First-principles data

TiSiO4 in #109 by DFT-PBEsol => V/N 9.1 Å³/atom